Computed values

Task: estimate the r2SCAN result for an O atom (bonded to 1 In, 2 Ga and 1 Zn; 2.94 Å from the defect) at an O vacancy holding one H (charge -1; as H on metal; the missing O was bonded to 2 In, 1 Ga and 1 Zn; nearest metals Ga at 1.9 Å, Zn at 1.9 Å, In at 2.1 Å, In at 2.3 Å and In at 3.7 Å) in non-crystalline In–Ga–Zn oxide with [In]:[Ga]:[Zn] = 3:1:2 (remark: not checked against measurements; a learned potential made the glass; metals trap two of the electrons, and in HSE06 such forms are almost never as stable as charge +1; without the cell's charged background, about 0.2 eV higher per unit of positive charge; with the core hole its sign may differ).
Answer: O 1s binding energy shift in the initial-state approximation, relative to the O mean in the pristine film 0.44 eV and initial-state O 1s core-level shift (CLS) from the same atom's binding energy in the pristine structure -0.17 eV

Q: What does r2SCAN+rVV10 give for an m-HfO2 (001) slab in vacuum (P21/c, 6 cation layers) (with 3 H2O taken up on each face per 26 Å² cell) (remark: not checked against measurements)?
A: The effective coordination number (ECoN) of cation layer 1, counted from the surface (average of the two surfaces) is 6.6, the effective coordination number (ECoN) of cation layer 2, counted from the surface (average of the two surfaces) is 6.7 and the effective coordination number (ECoN) of cation layer 3, counted from the surface (average of the two surfaces) is 6.8.

Q: What does PBEsol give for the band of the Al-N stretch of NH2 bonded to Al (mixed with the rock of NH2 bonded to Al; motion of the slab's own bonds; the higher in wavenumber of 2 such; one mode per cell) at the reacting site before the step N-H* + Hf(NMe2)4 → N-Hf(NMe2)3* + HNMe2 on AlN(10-10), with one NH2 on each top Al and one H on each top N (0.9 nm² cell) (remark: not checked against measurements; rough, from few k-points)?
A: The total in-plane IR intensity per cell (both components added) is 26 km/mol.

Q: What does harmonic transition-state theory on rev-vdW-DF2 give for CH3C(CH)OH* → CH3C(CH)O* + H* on the Si-terminated CoSi2(111) surface (remark: this method missed its lab check on barriers)?
A: The log₁₀ of the forward rate constant k_f (s⁻¹) at 200 °C is 9.9, the log₁₀ of the forward rate constant k_f (s⁻¹) at 300 °C is 10.5, the log₁₀ of the forward rate constant k_f (s⁻¹) at 400 °C is 10.9 and the log₁₀(k_−1/s⁻¹), reverse step, per site with θ = 1 for each reacting adsorbate, T = 300 °C is 3.0.

Task: estimate the ωB97M-V//ωB97X-D3(BJ) result for the gas-phase dissociative ionization e⁻ + GeI → Ge⁺ + I + 2 e⁻ (remark: not checked against measurements).
Answer: thermochemical threshold E_th(0 K) 10.43 eV

Q: What does r2SCAN on HSE06 geometries give for the As–P complex (As_{Si}–P_{Si}) in quartz (silica) [P3_221, #154] (charge -1, spin 1/2, about C1 symmetry, nucleus: O with 1 Si at 1.58 Å and 1 As at 2.07 Å, 2.07 Å from the atom with the most spin) (remark: this charge is never the stable one; the sign means little, as η is near 1)?
A: The e²qQ/h for ¹⁷O is 2.50 MHz.

Q: What does ωB97M-V//ωB97X-D3(BJ) give for the gas-phase dissociative electron attachment e⁻ + BCl3(PMe3) → BCl2(PMe3)⁻ + Cl (remark: not checked against measurements)?
A: The thermochemical threshold E_th(0 K) is 4.52 eV.

Q: What does r2SCAN-D4//ωB97X-D3(BJ) give for the gas-phase dissociative ionization e⁻ + ZnH(OiPr) → ZnH + OiPr⁺ (rearranged) + 2 e⁻ (remark: not checked against measurements)?
A: The thermochemical threshold E_th(0 K) is 9.30 eV.

Task: estimate the HSE06-D3(BJ)//r2SCAN+rVV10 result for the reaction Cl* + H* → HCl(g) (recombinative desorption) at two top atoms that surface each other across a trough (Ga-Cl and N-H) on otherwise bare GaN(10-10) (1.32 nm² cell) (remark: r2SCAN+rVV10 missed its lab check on barriers; no saddle was found).
Answer: ΔE‡ 2.95 eV

Q: What does HSE06-D3(BJ)//r2SCAN+rVV10 give for the reaction SiH2Cl2(g) → SiHCl2* + H* (dissociative adsorption) at the two atoms of one dimer (bare Si and bare Si) on clean Si0.25Ge0.75(001)-2×1, strained to the lattice of Si (−3.0%) (2.36 nm² cell) (remark: r2SCAN+rVV10 missed its lab check on barriers; one random arrangement of the alloy)?
A: The activation energy from the adsorbed state is 0.20 eV, the E_TS − E(separated reactants) is -0.33 eV, the reverse activation energy is 2.12 eV and the overall activation energy, largest rise from any state to a later one is 0.20 eV.

Task: estimate the rev-vdW-DF2 result for Si-terminated IrSi(011) with one Ir atom 0.6 Å below the surface replaced by Cu (axes b < a < c).
Answer: Cu height above the topmost atoms of the clean surface -0.53 Å, shift of Cu from its lattice site 0.10 Å, Cu–Si nearest-neighbour distance 2.40 Å, Cu–Ir nearest-neighbour distance 2.74 Å, net Bader charge of Cu 0.03 e and largest atomic displacement in the host lattice 0.19 Å

Q: What does r2SCAN give for Ru diffusion via vacancies in hexagonal WC (tungsten carbide) [P-6m2, #187] (on C's site, paired with a vacancy of C) (remark: not checked against measurements; the host rearranges differently round the pair and the lone vacancy)?
A: The binding energy of the solute–vacancy pair (positive values mean binding) is 1.27 eV.

Task: estimate the ωB97M-V/C-PCM//B3LYP-D4 result for the aqueous cleavage of the Si-O bond of Si(OPO(OH)2)(OSiH3)2-OSiH3 (a cluster model of SiO2) by HF2⁻ (3 further explicit waters, etchant at 1 mol/L, associative path) (remark: this method missed its lab check; the change with temperature is unreliable).
Answer: base-10 logarithm of the per-bond Eyring rate in s⁻¹ at 80 °C and an etchant concentration of 1 mol L⁻¹ 8.2

Q: What does RPBE ΔSCF on r2SCAN+rVV10 geometries give for an O atom (bonded to C and Si, and to Ru of the surface) of intact adsorbed Si(OEt)4 on clean RuAl(110) surface (coverage 1.00 per nm²) (remark: its lab check passed, but had no case like this; at best metastable, as a reacted form is lower)?
A: The O 1s XPS peak position on a Fermi-referenced binding-energy scale calibrated with one measured line is 531.90 eV.

Q: What does rev-vdW-DF2 give for adsorbed PF on the Ni-terminated (100) surface of δ-Ni2Si (axis convention b < a < c)?
A: The Bader charge on the adsorbate (net) is -0.18 e, the adsorption-induced work function change at a coverage of one adsorbate per 1.05 nm² is 0.33 eV and the highest-frequency harmonic mode of the adsorbate is 701 cm^-1.

Task: estimate the harmonic transition-state theory on rev-vdW-DF2 result for the reaction Al(C2H5)2(Cp)* → Al(C2H5)(Cp)* + C2H5* on Al/Co-terminated CoAl(110) (remark: this method missed its lab check on barriers; the program warned about an electronic state).
Answer: log₁₀ of the forward rate constant k_f (s⁻¹) at 200 °C 13.0, log₁₀ of the forward rate constant k_f (s⁻¹) at 300 °C 13.0, log₁₀ of the forward rate constant k_f (s⁻¹) at 400 °C 12.9, log₁₀(k_−1/s⁻¹), reverse step, per site with θ = 1 for each reacting adsorbate, T = 300 °C 9.1 and common logarithm of the reaction probability per molecule striking the surface from the gas at 300 °C 0.0

Task: estimate the r2SCAN+rVV10 in VASP result for MoCl5 on hydroxyl-covered wurtzite ZnO (10-10) with μ1-OH, bridging OH and H2O densities of 3.0, 3.0 and 3.0 nm⁻², respectively (coverage 0.75 per nm², intact) (remark: not checked against measurements; at best metastable, as a reacted form is lower in r2SCAN+rVV10; a bond of the surface opens).
Answer: adsorption energy E_ads (negative = exothermic) -2.91 eV

Task: estimate the DD-PBE0 result for interstitial F in amorphous In-Ga-Zn oxide (In:Ga:Zn = 1:4:1) (at a site where it rests at charge -1 as a fluoride ion, with F bonded to Ga at 1.99 Å, Zn at 2.08 Å, Ga at 2.29 Å, Fermi level at the conduction band minimum, against ½F2) (remark: a learned potential made the glass; not checked against measurements; one site in one model).
Answer: energy required to form the defect in charge state -1 -4.34 eV

Task: estimate the RPBE + harmonic transition-state theory on rescaled rev-vdW-DF2 geometries and vibrations result for inward migration of atomic sulfur at the (111) surface of iridium (1.7 S atoms/nm², from its most stable site on the surface to that up to 2.15 Å deep) (remark: not checked against measurements).
Answer: log10 k (k in s⁻¹) at 200 °C -31.1, log10 k (k in s⁻¹) at 300 °C -23.4 and log10 k (k in s⁻¹) at 400 °C -18.1

Q: What does r2SCAN+rVV10 give for polar orthorhombic HfO2 (space group Pca2_1) with 6.25% of the cations replaced by La and 3.12% of the anions replaced by F (stress-free, one quasi-random Hf30La2O62F2 cell)?
A: The mean La charge state from Bader partitioning, positive for electron loss is 2.17 e, the mean Hf charge state from Bader partitioning, positive for electron loss is 2.73 e, the mean O charge state from Bader partitioning, positive for electron loss is -1.36 e and the mean F charge state from Bader partitioning, positive for electron loss is -0.81 e.

Q: What does B2GP-PLYP-D3(BJ)//ωB97X-D3(BJ) give for F atom elimination from HfH2F2 upon gas-phase electron capture to leave the HfH2F⁻ anion (remark: not checked against measurements)?
A: The thermochemical threshold E_th(0 K) is 6.64 eV.

Task: estimate the optB88-vdW//rev-vdW-DF2 result for the loss of one H atom from adsorbed CH3NH2 to the Hf/N-terminated HfN(100) surface, leaving CH2NH2* and H* (remark: the same calculation in rev-vdW-DF2 missed its lab check; the program warned about an electronic state).
Answer: activation energy from the adsorbed reactant 1.41 eV and transition-state energy referenced to the vapour-phase reactant 0.14 eV

Q: What does transition-state theory on optB88-vdW//r2SCAN+rVV10 give for the reaction O-H* + MoCl5 → O-MoCl4* + HCl at a full inhibitor layer of ethanethiol (bound by EtSH + OH* → C2H5S* + H2O; 4.5 per nm²), less one molecule per cell, on a-Al2O3 with a surface OH coverage of 7.2 per nm² (1.11 nm² cell, gas at 10 Pa) (remark: not checked against measurements; one patch of a glass that a learned potential made; the slab has a lower form; with estimated vibrations)?
A: The Arrhenius E_a of the reaction from the adsorbed state at 400 °C is 0.79 eV, the log10(k/s⁻¹) from the adsorbed state at 400 °C is 7.3, the common logarithm of the rate coefficient for the reverse process (per second) at 400 °C is 9.0 and the log10 γ (γ = reaction probability per collision) at 400 °C is -0.2.

Q: What does r2SCAN give for Y–Sc co-doped polar o-phase ZrO2 (Pca2_1) with Y on 3.12% and Sc on 3.12% of cation sites, compensated by vacancies on 1.56% of O sites (stress-free, one quasi-random Zr30YScO63 cell, single domain, axis 1 the long one and 3 along the polarization as counted from fluorite) (remark: not checked against measurements)?
A: The piezoelectric stress constant e33 is -1.27 C m⁻², the piezoelectric stress constant e31 is -1.60 C m⁻², the piezoelectric stress constant e32 is -1.65 C m⁻², the piezoelectric stress constant e15 is -0.24 C m⁻² and the piezoelectric stress constant e24 is 0.72 C m⁻².

Task: estimate the r2SCAN+rVV10 result for a free-standing (101) film of 6 cation layers cut from rutile (P42/mnm) TiO2 (2×1 cell, with 1 × (O replaced by 2 F) on each face per 50 Å² cell) (remark: not checked against measurements).
Answer: average bond distance in metal layer 1 counting inward from the surface (mean of top and bottom) 1.873 Å, average bond distance in metal layer 2 counting inward from the surface (mean of top and bottom) 1.942 Å and average bond distance in metal layer 3 counting inward from the surface (mean of top and bottom) 1.950 Å

Q: What does detailed balance with unit sticking on RPBE//rev-vdW-DF2 give for CH3NCH2 adsorbed on C49 TiSi2(021) with Si termination (a < c < b setting) (remark: the same calculation in rev-vdW-DF2 missed its lab check on binding energies)?
A: The desorption rate constant at 200 °C, log10(k/s⁻¹) is 11.4, the desorption rate constant at 300 °C, log10(k/s⁻¹) is 12.5 and the desorption rate constant at 400 °C, log10(k/s⁻¹) is 13.3.

Q: What does r2SCAN+rVV10 on rescaled rev-vdW-DF2 geometries give for Si-terminated NiSi2(111) with one Ni atom 3.8 Å below the surface replaced by Ti (remark: the same calculation in rev-vdW-DF2 missed its lab check on pure metals; a whole plane shifted sideways, so it may depend on the slab's size)?
A: The E_sub (Ti from Ti(s), Ni to FM Ni(s)) is 2.28 eV.

Task: estimate the r2SCAN result for amorphous gallium zinc oxide (1:2 Ga:Zn) with one O replaced by N (at an O site originally bonded to Zn at 1.96 Å, Zn at 1.97 Å, Zn at 1.99 Å, Zn at 2.00 Å, Fermi level at the conduction band minimum, against ½N2 and ½O2) (remark: a learned potential made the glass; not checked against measurements, and a related check on crystals missed; one site in one model; the holes would rather be in the valence band).
Answer: energy required to form the defect in charge state +1 6.44 eV

Q: What does LDA give for (Mg, Ge)-codoped w-AlN with Mg on 8.33% and Ge on 8.33% of cation sites (stress-free, one quasi-random Al40Mg4Ge4N48 cell, single domain) (remark: the same calculation in r2SCAN+rVV10 missed its lab check)?
A: The piezoelectric coefficient d33 is 6.2 pm/V, the piezoelectric coefficient d31 is -2.6 pm/V, the piezoelectric coefficient d15 is -3.5 pm/V and the piezoelectric strain coefficient d33,f of a laterally clamped film, along c is 4.59 pm/V.

Q: What does ωB97M-V//ωB97X-D3(BJ) give for gaseous AsEt (name: ethylarsenic)?
A: The energy change of the cation on relaxation from the neutral geometry is -0.12 eV and the anion relaxation energy (E_relaxed − E_neutral geometry) is -0.03 eV.

Task: estimate the r2SCAN+rVV10 result for the reaction MoF5* + H2 → MoHF4* + HF on amorphous Ta2O5 with an OH density of 4.7 per nm², holding the product of O-H* + MoF6 → O-MoF5* + HF (1.27 nm² cell) (remark: one patch of a glass that a learned potential made; the precursor's own reaction is doubtful; the slab has a lower form).
Answer: d_TS(H–F) of the bond formed in the reaction 1.14 Å, d_TS(Mo–H) of the bond formed in the reaction 1.84 Å, H-H separation in the transition state, bond broken in the reaction 1.00 Å, Mo–F separation at the saddle point for the bond that breaks 2.43 Å, lower bound on the imaginary frequency along the reaction coordinate at the transition state 381 cm^-1 and zero-point correction to the TS energy referenced to the separated reactants 0.13 eV

Task: estimate the LAK on r2SCAN geometries result for a Ga atom (bonded to 5 O; 3.53 Å from the defect) at an O vacancy holding one H (charge -1; as H on metal; the missing O was bonded to 1 In and 2 Ga; nearest metals Ga at 1.6 Å, Ga at 2.2 Å, In at 2.5 Å, Ga at 2.7 Å and Ga at 3.5 Å) in non-crystalline In–Ga–Zn oxide with [In]:[Ga]:[Zn] = 2:3:1 (remark: such values missed their lab check; a learned potential made the glass; it may ionize in a larger cell; metals trap two of the electrons, and in HSE06 such forms are almost never as stable as charge +1; the sign means little, as η is near 1).
Answer: ⁷¹Ga C_Q 8.6 MHz